Simulation summary

compound	symmetry	case	theory	remark	result	measured
Ni3CuCo4P4	I-42m, no. 121	-	r²SCAN	-	enthalpy of formation -0.36 eV per atom	-
Bi5SbS4Te5	Cm, no. 8	sheet, 1-layer slab	HISS+SOC	-	calculated smallest direct gap 0.896 eV; harmonic average of the effective mass of holes over crystal directions 0.837 m0	-
wurtzite MgTe	-	substitutional Br impurity at the Te site (Br_Te), 1 out of 18	r²SCAN50	doubtful: the k-mesh, or the interpolation on it, may be too coarse	calculated largest eigenvalue gap in the neighborhood of the Fermi level 3.431 eV; cell spin magnetic moment 1 μB; maximum atom-resolved spin moment 0.024 μB	undoped MgTe (β, wurtzite, P63mc): band gap 3.49 eV (direct)
Sr4Te3	C2/m	-	r²SCAN	-	unit cell dimension a 8.094 angstrom; lattice constant b 4.678 angstrom; c lattice constant 15.56 angstrom; ρ_calc 4.198 g/cm³; average nearest-neighbor distance 3.335 angstrom; average distance between Te and its 6 nearest neighbours 3.338 angstrom	-